With DFT-r2SCAN, we obtain for Zr3Ru2Cu [Cmmm, #65] a volume of 17.3 Å³ per atom.

Calculations on Ru2Ge3 [R-3c, #167] (under biaxial strain of +1% in the (10-10) plane, other dimensions fixed) with DFT-r2SCAN yield an energy relative to the unstrained structure of 3.553 meV atom⁻¹ and an average in-plane stress (tensile positive) of 3.548 GPa.

With rVV10, we obtain for C28H26Pb2 [P-1, #2] an E_f of 0.06 eV per atom.

With PBEsol+D3, we obtain for ordered GaSe0.625S0.375 [P3m1, #156] (pressurized to 2 GPa) a calculated electronic band gap of 0.97 eV.